{"formula": "NiSi", "sg": "Pnma", "case": "interstitial O, under 1 bar of O2, if no compound forms", "xc": "r2SCAN+rVV10 on rescaled r2SCAN geometries", "remark": "not checked against measurements", "log₁₀ c_eq (dissolved O atoms per host atom, T = 100 °C)": -4.4, "log₁₀ c_eq (dissolved O atoms per host atom, T = 400 °C)": -4.5, "log₁₀ c_eq (dissolved O atoms per host atom, T = 800 °C)": -4.5}
{"formula": "tetragonal TiTaN2", "sg": "I4_1/amd, no. 141", "case": "O at an interstitial site, at 1 bar O2, assuming no compound formation", "xc": "r2SCAN+rVV10 on rescaled r2SCAN geometries", "remark": "not checked against measurements; the real crystal is probably full of vacancies, unlike this ideal one", "log₁₀ c_eq (dissolved O atoms per host atom, T = 100 °C)": -15.0, "log₁₀ c_eq (dissolved O atoms per host atom, T = 400 °C)": -10.6, "log₁₀ c_eq (dissolved O atoms per host atom, T = 800 °C)": -8.5}
{"formula": "cubic zirconium mononitride (ZrN)", "sg": "Fm-3m, no. 225", "case": "O at an interstitial site, at 1 bar O2, assuming no compound formation", "xc": "r2SCAN+rVV10 on rescaled r2SCAN geometries", "remark": "not checked against measurements; beyond the dilute limit, so only a formal value", "log₁₀ c_eq (dissolved O atoms per host atom, T = 100 °C)": 6.5, "log₁₀ c_eq (dissolved O atoms per host atom, T = 400 °C)": 1.3, "log₁₀ c_eq (dissolved O atoms per host atom, T = 800 °C)": -1.0}